First-principles data

bixbyite In2O3 in Ia-3, no. 206, molybdenum-oxygen pair (Mo_In–O_i), charge +1, C1 symmetry, local vibrational mode: the 2nd highest of 6; r²SCAN; fraction of the mode's kinetic energy on one O atom 2.40 Å from the defect O atom: 0.44; kinetic energy distribution (KED) fraction for the O atom in the defect: 0.16; fraction of the mode's kinetic energy on one O atom 2.50 Å from the defect O atom: 0.11; fraction of the mode's kinetic energy on one O atom 2.31 Å from the defect O atom: 0.05; fraction of the mode's kinetic energy on one O atom 2.58 Å from the defect O atom: 0.04; fractional contribution to the mode kinetic energy from a Mo neighbour 1.79 Å away from the O of the defect: 0.04
Ti monomer at a close-packed step on Pt(100); RPBE (remark: the adatom is metastable, as it's lower once it enters or rearranges the surface); adsorption energy difference between the foot of the step and the terrace (step minus terrace, negative if the step is favored): -0.288 eV
W(001)/orthorhombic Hf0.5Zr0.5O2/W(001) stack, Zr atom (bonded to 5 O at 2.03 to 2.33 Å and 1 H at 2.11 Å; bonded to the added H; 3.0 Å into the orthorhombic Hf0.5Zr0.5O2 from the electrode's outer plane that the polarization points away from) at interstitial H (1.5 Å into the orthorhombic Hf0.5Zr0.5O2 from the electrode's outer plane that the polarization points away from) in a stack; r2SCAN ΔSCF (remark: atoms' shifts narrowly missed their lab check; one small model of the interface; without the defect, a final state screened by an electron from the metal, up to 1 eV under the poorly screened one; a final state screened by an electron from the metal, up to 1 eV under the poorly screened one); Zr 3d chemical shift relative to the same atom in the absence of the defect: 0.13 eV
4H-SiC(0001) surface with each topmost Si atom terminated by one H, band of the antisymmetric C-H stretch of CH3 bonded to N (the 3rd highest in wavenumber of 3 such; 6 modes per cell) at the reacting site after the step Si-H* + Hf(NMe2)4 → Si-Hf(NMe2)3* + HNMe2, 1.0 nm² per periodic cell; GGA-PBEsol (remark: the product may have lower forms); average length of the bonds undergoing the stretching vibration: 1.112 Å
amorphous In-Zn oxide (In:Zn = 2:1), O atom (neighbours Zn at 1.92 Å (which has 4 O), In at 2.07 Å (5 O), In at 2.10 Å (6 O), In at 2.42 Å (6 O); 1.86 Å from the defect) at an O vacancy (charge +2; the missing O was bonded to 3 In and 1 Zn; nearest metals Zn at 1.9 Å, In at 2.3 Å, In at 2.6 Å, In at 2.7 Å and In at 3.2 Å); r2SCAN with a full core hole (remark: such values missed their lab check; a learned potential made the glass); change in oxygen K-edge X-ray absorption onset energy from that of the same atom without the defect: 0.49 eV; change in oxygen K-edge X-ray absorption centroid energy from that of the same atom without the defect: 0.09 eV
gaseous InF3(NHMe2), name: (dimethylamine)trifluoroindium; CCSD(T)//ωB97X-D3(BJ) (remark: not checked against measurements); vertical IP: 11.90 eV; adiabatic ionization energy (cation is a weakly bound complex of fragments): 9.35 eV; adiabatic electron affinity: 1.13 eV; vertical detachment energy (VDE) of the anion: 2.50 eV
Si(111), with one OH on each top Si atom, ordered monolayer of the silanetriol C10H7F17O3Si (O-H* + R-Si(OH)3 → O-Si(OH)2R* + H2O, R = 1H,1H,2H,2H-perfluorodecyl), 2.23 molecules/nm², 2 per cell; rev-vdW-DF2 (remark: this kind of calculation missed its lab check; the silanes aren't cross-linked); SAM thickness (uncoated surface's top atom to molecules' top atom, H atoms excluded): 10.5 Å
single Sb adatom at an A step (with a square microfacet) of Zn(0001); RPBE; adsorption energy difference between the foot of the step and the terrace (step minus terrace, negative if the step is favored): -0.814 eV
hexagonal La2O3, carbon replacing oxygen, charge 0, spin 1, on the O site with 6 La at a mean 2.73 Å, about C2h symmetry, nucleus: C with 6 La at 2.79 to 2.80 Å and 6 O at 3.13 to 3.20 Å, part of the defect and with the most spin; r2SCAN on HSE06 geometries; net spin within the atom's Voronoi cell: 1.600 electrons
wurtzite GaN in P63mc, no. 186, mercury replacing gallium, charge +1, spin 1, about Cs symmetry, nucleus: Ga with 4 N at 1.93 to 1.95 Å, 3.91 Å from the atom with the most spin, mean of 2 alike; PBEsol on HSE06 geometries (remark: the isotropic part lacks core polarization); ⁶⁹Ga isotropic hyperfine coupling: -12.2 MHz; ⁶⁹Ga anisotropic hyperfine parameter b (A∥ = a + 2b): 1.22 MHz
α-cristobalite SiO2(101) slab bearing 4.9 single silanols (≡Si-OH) per square nanometer of surface, band of the O-H stretch of OH bonded to Hf (the highest in wavenumber of 3 such; one mode per cell) at the reacting site before the step Hf-O-H* + SiMe3(NMe2) → Hf-O-SiMe3* + HNMe2 (earlier: HfCl4 binds at O-H and loses Cl as HCl, then H2O replaces the grafted group's Cl with OH, releasing HCl (three times)), 1.6 nm² per periodic cell; r2SCAN+rVV10 (remark: such values missed their lab check in r2SCAN+rVV10); ν̃_harm: 3928 cm^-1; anharmonicity-corrected wavenumber (Morse model): 3743 cm^-1; harmonic wavenumber after deuteration (H → D): 2864 cm^-1
cyclo[CH(SiI)CHCHCHCH] adsorbed on Si-terminated C49-TiSi2(021) (axes a < c < b); RPBE//rev-vdW-DF2 (remark: the same calculation in rev-vdW-DF2 missed its lab check; some starts fell apart, so it may be short-lived); formation energy w.r.t. HI(g) + SiH4(g) + CH4(g) + H2(g): 5.78 eV
2H-AlN, iridium replacing aluminum, charge -1, spin 3/2, about C3v symmetry, nucleus: Al with 4 N at 1.88 to 1.90 Å, 5.3 Å from the atom with the most spin, mean of 6 alike; r2SCAN on HSE06 geometries (remark: the isotropic part lacks core polarization); isotropic ²⁷Al HFCC: 1.30 MHz; ²⁷Al dipolar hyperfine coupling b (A∥ = a_iso + 2b): 0.17 MHz
reaction Si3H8* → SiH3SiH2* + SiH3* on Ni/Si-terminated NiSi(111) precovered with 8.6 CO per nm², slab cell with a surface area of 1.16 nm²; RPBE//rev-vdW-DF2 (remark: the surface itself rearranges; the barrier may be too high, as the path starts above the reactants' lowest state; the layer rearranges into a higher form than its reference, and a lower one may exist; the reactant is unbound in this method, so this means little); forward activation barrier from the adsorbed reactant: 4.29 eV
amorphous Ru36Si54O10 (a-Ru36Si54O10), melted and then quenched; GGA-PBEsol (remark: its elements have begun to separate, so it may depend on the cell's size; a learned potential made the glass); Fermi-level density of states: 0.28 states/(eV atom)
CH3CH2OH adsorbed on Mo(110) precovered with 1.1 PhMe per nm², slab cell with a surface area of 1.75 nm²; rev-vdW-DF2; minimum adsorbate–surface O–Mo distance: 2.31 Å; maximum C–H bond distance in the adsorbate: 1.11 Å; carbon–carbon bond length in the adsorbate: 1.51 Å; intramolecular C–O bond length of the adsorbed species: 1.46 Å; intramolecular O–H bond length of the adsorbed species: 0.99 Å
bare GaAs(110), N atom (in H3N2; bonded to H and N, and to Ga of the surface) of the adsorbed product of the step N2H4 → NHNH2* + H* (N2H4 dissociates at a bond to H), coverage 0.74 per nm²; r2SCAN on r2SCAN+rVV10 geometries (remark: the product may have lower forms); N Bader charge (ground state): -0.89 e; net Bader charge of the core-ionized nitrogen atom, core-hole charge included: -0.85 e; gain in QTAIM electron population of the adsorbate due to the core hole (exaggerates the charge transfer): 0.43
diamond-cubic Ge, sulfur-oxygen pair (S_Ge–O_i), at the measured lattice, charge +1, spin 1/2, about C1 symmetry, nucleus: Ge with 4 Ge at 2.43 to 2.45 Å, 2.43 Å from the atom with the most spin; DD-PBE0 on HSE06 geometries; net spin within the atom's Voronoi cell: 0.035 electrons
Al(dmap)I adsorbed on Al-terminated Ni2Al3(10-11), dmap: 1-dimethylamino-2-propoxide; rev-vdW-DF2 (remark: this method missed its lab check); formation energy relative to Al(s), CH4(g), H2O(g), NH3(g), HI(g) and H2(g): 0.03 eV
clean Si-Co-Si trilayer-terminated CoSi2(111), surface Co atom (bonded to 7 Si, and to Cl and Mo of the adsorbate; 0.4 Å below the adsorbate-free surface's top heavy atom) beside reacted MoOCl4 (split into Cl2MoO (on Co and Si), Cl (on Si) and Cl (on Co and Si)), at a coverage of 0.91/nm²; PBEsol ΔSCF on r2SCAN+rVV10 geometries (remark: its lab check passed, but had no case like this; other products may be lower); Co 2p3/2 binding energy shift relative to the substrate peak: -0.09 eV
N_O substitutional defect near the Al2O3/Al0.25Ga0.75N(0001) interface, in a-Al2O3, 1.0 Å from interface 1 with the Ga face (0001) of Al0.25Ga0.75N, bonded to 2 Al and 1 Ga; r²SCAN (remark: one site in one model; the glass itself may hold the carrier; includes a wider rearrangement of the stack; not converged with the cell's size; the same calculation in HSE06 missed its lab check); +2/0 CTL relative to the Al0.25Ga0.75N VBM: 0.50 eV
cubic Y2O3 in Ia-3, no. 206, tin replacing yttrium, at the Y site with 6 O neighbors (average distance 2.28 Å), spin moment 0 μB in the +1 charge state and 1 μB in the 0 charge state; DD-r2SCAN (remark: one charge is never the lowest (negative U); the host also self-traps holes; such barriers missed their lab check, and real ones can be far lower); ΔEb for hole capture, q = 0 (classical, from potential energy curves along the configuration coordinate): 1.94 eV
CH2CH2OH on F/Ru(0001) at an F precoverage of 11.8 atoms/nm², slab cell with a surface area of 1.02 nm²; rev-vdW-DF2 (remark: this method missed its lab check on clean surfaces); formation energy relative to CH4(g), H2O(g) and H2(g): 1.63 eV; change in adsorbate binding energy from the clean surface (positive = weakened, negative = strengthened): 0.44 eV
bare (111)-oriented nickel surface, ordered monolayer of the sulfonic acid C8H18O3S (R-SO3H → RSO3* + ½ H2, R = octyl), 3.85 molecules/nm², 1 per cell; optB88-vdW on rev-vdW-DF2 geometries (remark: not checked against measurements; uncertain by about 0.2 μB); change in spin moment of the ferromagnetic slab upon adsorption: 0.2 μB per molecule